Formula & Space group & Functional & Electronic density of states near the Fermi level (within about 0.2 eV) [states/eV per atom] & Mean Fermi velocity ⟨v_F⟩ [10⁵ m/s] & Isotropic shear modulus μ (Hill approximation) [GPa] & E_Hill [GPa] & Elastic stiffness c11 [GPa] & Elastic stiffness c12 [GPa] & measured \\
\hline
hcp Li & P63/mmc & PBEsol & 0.491 & 7.623 & 4.73 & 12.72 & 21.19 & 15.50 & Li (bcc, Im-3m): shear modulus = 4.24 GPa (298 K); Li (β (bcc, A2), Im-3m): Young's modulus = 11.4 GPa \\